DFT-r2SCAN predicts that Mg3La3CuAu2Zn3 (Imm2) has a computed E_g of 0.00 eV.
LDA (VWN) predicts that CrB-type ScSi (Cmcm, no. 63) has a computed E_g of 0.00 eV. Experiment gives it a band gap of 0 eV (metallic, no gap).